At the DFT-r2SCAN level, Sc2B3N5 (P21) shows a volume of 9.8 A^3/atom. According to DFT-r2SCAN, AlO₃P (R3) has a volume of 15.9 A^3/atom. According to DFT-r2SCAN, C₃MoN₂Ti₄ (P6₃/mmc) has a volume of 9.9 A^3/atom. According to r2SCAN+rVV10, SbTe3 (R-3m) has a volume of 31.3 A^3/atom.